Computed values

The reaction O-[C2H6ClSi]* + HfCl4 → O-HfCl3* + [C2H6ClSi]Cl at a full inhibitor layer of dichlorodimethylsilane (bound by SiMe2Cl2 + H* → SiC2H6Cl* + HCl; 2.8 per nm²) on amorphous SiO2 with 4.1 OH per nm² (1.45 nm² cell, gas at 10 Pa) was studied in transition-state theory on rev-vdW-DF2//r2SCAN+rVV10 (remark: not checked against measurements; one patch of a glass that a learned potential made; the slab has a lower form; with estimated vibrations), where its log10 of the net rate per site in s⁻¹ at 150 °C, ignoring competing reactions equals -18.9, its log10 of the net rate per site in s⁻¹ at 250 °C, ignoring competing reactions equals -15.5 and its log10 of the net rate per site in s⁻¹ at 350 °C, ignoring competing reactions equals -13.1.